Calculations on interstitial B in 1T-HfS2 (P-3m1) with hybrid DFT (HSE06) (remark: the guest may have taken a host atom's site) yield a distance from the B atom to its nearest neighbour, S (charge +3) of 1.84 Å.
With DD-RSH-CAM, we obtain for interstitial B in 3R-MoS2 (R3m) a distance from the B atom to its nearest neighbour, S (charge -1) of 1.71 Å.